Computed values

crystal; symmetry; case; method; electron affinity [eV]
(11-1)-oriented MgTeO4 surface; P2/c; O termination above O and O, from the bulk band edges; HSE06; 5.24
LaSc3(BO3)4; C2/c; (11-1) surface, ending in O over 2 O, from the bulk band edges; HSE06; 1.24
NiCO3; R-3c; (10-14) surface, ending in O over NiCO, from the bulk band edges; HSE06; 2.89
(0001)-oriented NiPdO3 surface; R-3; Ni termination above 3 O, from the bulk band edges; HSE06; 3.82